Calculated properties

crystal, method, remark, electron barrier [eV], hole barrier [eV]
GaAs(100) contacted by ScGa, r2SCAN with HSE06 band edges, this method failed its lab check, 0.37, 0.85